VWS4 (P-6m2, No. 187), ε_biax = +3% in the (10-10) plane by PBE+D3(BJ) => magnetization M 0.1 μB per atom
Mg3Zn5O8 (Pm), Pm order with 46% unlike pairs by PBE0 => calculated E_g 4.1 eV
Co10NiIr (P3m1) by PET-OMat-S (machine-learned potential) => lowest optical-branch frequency at the BZ center (negative for an imaginary mode) 36.00 cm⁻¹
CuAuNa2O4 (Amm2, No. 38) by SevenNet-0 (machine-learned potential) => lowest optical-branch frequency at the BZ center (negative for an imaginary mode) 89.23 cm⁻¹
wurtzite gallium nitride by PBE => formation energy per atom -0.5 eV/atom [lab value: formation enthalpy -160 kJ/mol]
Nb2Ta2C3 (I4/mmm, No. 139), cell parameters taken from Cr2Nb2C3 by PBEsol => average nearest-neighbor distance 2.082 angstrom, mean distance d_avg of the 5 nearest atoms from the Ta site 2.090 angstrom
AlFeLa2O6 (P4/mmm, No. 123) by PBEsol => unit-cell parameter a 3.773 angstrom, lattice parameter c 7.614 angstrom, density 6.994 g/cm3, average nearest-neighbor distance 2.041 angstrom
WSiC2 (P3m1, No. 156) by PET-OMat-S (machine-learned potential) => volume 12 A^3/atom
TiSiC2 (P3m1, No. 156) by PET-OMAD-S (machine-learned potential) => volume 12 A^3/atom
Sn4InAu3 (P-3m1, No. 164) by PET-MAD-S 1.6 (machine-learned potential) => bulk modulus 55 GPa
Sn2TiS4Se2 (P-3m1, No. 164) by PET-MAD-S 1.6+D3(BJ) (machine-learned potential) => volume 23 A^3/atom
PtNiSi2 (Pmn21), at 3 GPa by PET-OMat-S (machine-learned potential) => volume 14 A^3/atom
TlCoMnNb (F-43m, No. 216) by r²SCAN (remark: not the ground state) => magnetization M 1.0 μB per atom
ScB2N3 (Cm, No. 8) by LDA => formation energy per atom -1.4 eV/atom
BiBa2ScO6 (P4/mmm, No. 123) by LDA (remark: doubtful: it includes the strain energy of another functional's geometry) => formation energy per atom -2.7 eV/atom
Cu3MgO4 (P-43m, No. 215) by CHGNet 0.3.0 (machine-learned potential) => volume 12 A^3/atom